We ran r2SCAN+rVV10 on P-62m Pd2Si(0001) on P63/mmc C(0001) and found that its work of separation is 0.535 J m-2, its shortest interatomic distance across the interface is 3.02 Å and its ΔΦ (Pd2Si relative to C) is 0.238 eV. We ran r2SCAN+rVV10 on SrAgP(10-10) on top of InGaP2(100) [zincblende (110)] and found that its work of separation is 0.655 J m-2, its shortest interatomic distance across the interface is 2.35 Å and its interface dipole is -1.04 eV. When Ba2PCl(10-14) on top of Si(111) is calculated with r2SCAN+rVV10, the shortest interatomic distance across the interface is 2.30 Å. We ran r2SCAN+rVV10 with HSE06 band edges on a film of orthorhombic BaTiO3(010) on SnO2(110), coincidence cell 2 and found that its valence-band edge of BaTiO3 above that of SnO2 is 0.449 eV and its conduction-band edge of BaTiO3 above that of SnO2 is 1.11 eV. We ran HSE06 + SOC on the AlAs1−xPx (x = 0.5625)/GaAs1−xPx (x = 0.4375) interface on a (001) GaAs0.9375Sb0.0625 substrate and found that its conduction-band edge of GaAs0.5625P0.4375 above that of AlAs0.4375P0.5625 is 0.375 eV, its valence-band edge of AlAs0.4375P0.5625 above that of GaAs0.5625P0.4375 is -0.636 eV, its calculated bandgap of AlAs0.4375P0.5625 is 1.85 eV and its calculated bandgap of GaAs0.5625P0.4375 is 1.59 eV. When monoclinic MoO2(10-1) on top of BAs(110) is calculated with r2SCAN+rVV10 (remark: this method failed a lab check: work of separation), the work of separation is 2.60 J m-2. When P63/mmc Ti(10-11) on Pm-3m ScPd3(100), fit 3 is calculated with r2SCAN+rVV10, the work of separation is 4.87 J m-2, the shortest interatomic distance across the interface is 2.48 Å and the ΔΦ (Ti relative to ScPd3) is -0.799 eV. We ran r2SCAN+rVV10 with HSE06 band edges on the MgI2/MoSSe vdW heterojunction and found that its conduction-band edge of MgI2 above that of MoSSe is 1.13 eV. We ran r²SCAN on NbY on a HfO2 substrate (remark: a learned potential made the glass; this method failed a lab check: effective work function on HfO₂) and found that its effective work function (EWF) is 3.29 eV. When MnCo2Ga8 in Cmmm, no. 65 is calculated with r²SCAN, the shear modulus G is 54 GPa and the Young's modulus of elasticity is 135 GPa. When a film of NaRhO2(10-14) on Si(100) is calculated with r2SCAN+rVV10 with HSE06 band edges, the valence-band edge of NaRhO2 above that of Si is -0.616 eV and the conduction-band edge of NaRhO2 above that of Si is 1.52 eV. We ran r2SCAN+rVV10 with HSE06 band edges on a film of RbDyS2(11-20) on Ca2Ge(001) (remark: 4f levels left out) and found that its valence-band edge of RbDyS2 above that of Ca2Ge is -3.08 eV and its conduction-band edge of RbDyS2 above that of Ca2Ge is -0.639 eV.